Simulation summary

With PBEsol, we obtain for hafnium incorporated on the titanium sublattice in PdTiGe in P-62m (x_Hf = 11.1%) an electronic DOS in a window of about ±0.4 eV centered on the Fermi energy of 0.614 states/eV per atom.
Calculations on a neutral He interstitial in LaTiO3 in R-3c (30-atom cell) with BEEF-vdW yield an electronic DOS in a window of about ±0.4 eV centered on the Fermi energy of 0.504 states/eV per atom.
With r2SCAN+rVV10, we obtain for zinc incorporated on the indium sublattice (site 2 of 2) in ordered Y3In0.75Al0.25 in P4/mmm (substitution level 1/6) an electronic DOS in a window of about ±0.4 eV centered on the Fermi energy of 1.147 states/eV per atom.
With BEEF-vdW, we obtain for neutral interstitial oxygen in V5P3N in P63/mcm (supercell of 36 atoms) an electronic DOS in a window of about ±0.4 eV centered on the Fermi energy of 0.838 states/eV per atom.
Calculations on copper incorporated on the platinum sublattice in GaNiPt2 in P4/mmm (substitution level 1/16) with r2SCAN yield an electronic DOS in a window of about ±0.4 eV centered on the Fermi energy of 0.753 states/eV per atom.
With HSE06, we obtain for antimony incorporated on the molybdenum sublattice in WC-type MoN in P-6m2 (x_Sb = 5.56%) an electronic DOS in a window of about ±0.4 eV centered on the Fermi energy of 0.405 states/eV per atom.
Calculations on nitrogen incorporated on the sulfur sublattice (site 1 of 3) in ordered In3Se1.5S2.5 in R3m (substitution level 1/10) with PBEsol yield an electronic DOS in a window of about ±0.4 eV centered on the Fermi energy of 0.187 states/eV per atom.
With HSE06, we obtain for W3VO8 in Immm an electronic DOS in a window of about ±0.4 eV centered on the Fermi energy of 0.093 states/eV per atom, a spin polarization near the Fermi level of -56.03 % and a largest local spin magnetic moment μ_spin of 1.797 μB.
Calculations on a neutral C interstitial in HfTi3Al2C2 in P3m1 (32-atom cell) with r2SCAN+SOC yield an electronic DOS in a window of about ±0.4 eV centered on the Fermi energy of 0.395 states/eV per atom.
With vdW-DF3-opt2, we obtain for ScYB4 in P6/mmm an electronic DOS in a window of about ±0.4 eV centered on the Fermi energy of 0.317 states/eV per atom.
With HSE06, we obtain for silicon incorporated on the nickel sublattice in delta-Ni2Al3 in P-3m1 (substitution level 1/18) an electronic DOS in a window of about ±0.4 eV centered on the Fermi energy of 0.183 states/eV per atom.
Calculations on a neutral C interstitial in Mg6GaSn in P4/mmm (32-atom cell) with r2SCAN+SOC yield an electronic DOS in a window of about ±0.4 eV centered on the Fermi energy of 0.343 states/eV per atom.
With HSE06, we obtain for Fe substituting for Pt in A15 Mo3Pt in Pm-3n (1 in 8) an electronic DOS in a window of about ±0.4 eV centered on the Fermi energy of 0.738 states/eV per atom, a spin polarization near the Fermi level of -1.82 %, a total magnetization of the cell of 4.205 μB and a largest local spin magnetic moment μ_spin of 3.312 μB.
Calculations on Cu5Sc in P6/mmm with r2SCAN+rVV10 yield an electronic DOS in a window of about ±0.4 eV centered on the Fermi energy of 0.533 states/eV per atom.
With GFN1-xTB (tight binding), we obtain for a neutral sulfur-on-selenium antisite defect (site 4 of 4) in VW3S4Se4 in Cm (supercell of 24 atoms) (remark: doubtful: it relaxed to a cell whose proportions differ from the given one's by over 8%) an electronic DOS in a window of about ±0.4 eV centered on the Fermi energy of 0.397 states/eV per atom.
With HSE06, we obtain for a neutral hafnium-on-rhodium antisite defect in GaZn2Rh4Hf in P4/mmm (supercell of 32 atoms) an electronic DOS in a window of about ±0.4 eV centered on the Fermi energy of 0.207 states/eV per atom.